First-principles data

| Compound | Space group | Case | Theory | Remark | Result |
|---|---|---|---|---|---|
| Zr3O | No. 182 | - | r2SCAN | doubtful: the k-mesh, or the interpolation on it, may be too coarse | ρ(300 K) 121 μΩ cm |
| CaZr2TeO8 | Cmmm | +3% biaxial strain in the (001) plane, other dimensions held | r2SCAN | without LO-TO splitting | maximum zone-center phonon frequency (no LO-TO splitting) 720 cm^-1 |
| Cs2CoCl6 | Fm-3m | - | PBEsol | - | average DOS within approximately ±0.4 eV of the Fermi level 0.891 states/eV per atom; spin polarization near E_F -50.63 %; modulus of rigidity (Hill average) 5.71 GPa; Young's modulus (Voigt–Reuss–Hill average) 14.76 GPa; C11 17.41 GPa; C12 9.18 GPa |
| RbSbTe2 | R-3m | - | r2SCAN | - | formation enthalpy -0.6 eV atom⁻¹ |
| Zn2TeSe | No. 8 | - | PBEsol | - | incompressibility 37 GPa |
| La2Au4Zn3Cd | No. 21 | - | PBEsol | - | average DOS within approximately ±0.4 eV of the Fermi level 0.523 states/eV per atom; highest Γ-point phonon frequency of the simulation cell 172.8 cm^-1; enthalpy of mixing ΔH_mix from the I4/mmm end members LaAu2Zn2 and LaAu2Cd2 7.628 meV per atom |
| Ta2C | No. 166 | - | r2SCAN | doubtful | intraband plasma frequency ω_p (isotropic average) 4.418 eV; intraband plasma frequency ω_p (E ∥ c) 4.589 eV; ρ_0λ along c 10.07 10⁻¹⁶ Ω m² |
| Pb3CdTe2S2 | Pmmm | - | PBEsol | - | mean atomic volume 28 Å^3/atom |